First-principles data

crystal; system; theory; distance between the central Si and the leaving N [Å]; imaginary frequency (absolute value) [cm⁻¹]
the second transition state in the aqueous cleavage of the Si-N bond of Si(NH2)2(OH)-NH2 (a cluster model of silicon nitride) by OH⁻ with N(CH3)4⁺; "3 further explicit waters, etchant at 1 mol/L, its parts already together, associative path; at this point: H transfer"; B3LYP-D4/C-PCM; 1.906; 977